Simulation summary

| crystal | symmetry | case | functional | remark | ¹⁷O Fermi contact term [MHz] | anisotropic part b of the ¹⁷O hyperfine interaction (A∥ = a_iso + 2b) [MHz] | ¹⁷O quadrupole coupling constant [MHz] | spin density integrated over the atom's Voronoi cell [electrons] |
|---|---|---|---|---|---|---|---|---|
| alpha-quartz SiO2 | P3221 | vacancy of O next to a vacancy of O, charge -1, spin 1/2, about C2 symmetry, nucleus: O with 2 Si at 1.59 to 1.66 Å, 3.27 Å from the atom with the most spin, mean of 2 alike | DD-PBE0 on HSE06 geometries | - | -14.6 | -1.17 | -5.63 | 0.008 |
| monoclinic hafnium oxide | P2₁/c | Co-for-Hf substitution (CoHf), charge +2, spin 3/2, about C1 symmetry, nucleus: O with 3 Hf at 2.06 to 2.12 Å, 5.2 Å from the atom with the most spin | PBEsol on HSE06 geometries | a lower, rearranged state exists; the ground state is unsure; another electronic state than HSE06's | -2.77 | -5.02 | -0.82 | 0.099 |